optB88-vdW//rev-vdW-DF2 gives rutile-type rhodium dioxide (remark: not checked against measurements; open d shells are described poorly without a U) a harmonic formation enthalpy at 298 K relative to solid Rh and gaseous O2 at 1 bar of -1.000 eV/atom. optB88-vdW//rev-vdW-DF2 predicts that hafnium dodecaboride [Fm-3m, cubic] (remark: not checked against measurements) has a harmonic formation enthalpy at 298 K of -0.200 eV/atom. RPBE//rev-vdW-DF2 gives Ti5O9 [P-1, triclinic] (remark: not checked against measurements; its phonons are doubtful; open d shells are described poorly without a U) a harmonic formation enthalpy at 298 K relative to solid Ti and gaseous O2 at 1 bar of -2.784 eV/atom. RPBE//rev-vdW-DF2 gives titanium tetrachloride [P2_1/c, monoclinic] (remark: not checked against measurements; has imaginary modes) a harmonic formation enthalpy at 298 K relative to solid Ti and gaseous Cl2 at 1 bar of -1.568 eV/atom. r2SCAN+rVV10//rev-vdW-DF2 predicts that L12 TiZn3 (remark: not checked against measurements) has a harmonic formation enthalpy at 298 K of -0.228 eV/atom. r2SCAN+rVV10//rev-vdW-DF2 predicts that Hf3P2 [Pnma, orthorhombic] (remark: not checked against measurements) has a formation enthalpy at 298 K including harmonic vibrational contributions, with solid Hf and black phosphorus as reference states of -1.285 eV/atom. rev-vdW-DF2 gives Zr3Al2 [P4_2/mnm, tetragonal] a harmonic formation enthalpy at 298 K of -0.398 eV/atom. optB88-vdW//rev-vdW-DF2 predicts that Ti5Si4 [P4_12_12, tetragonal] has a harmonic formation enthalpy at 298 K of -0.730 eV/atom.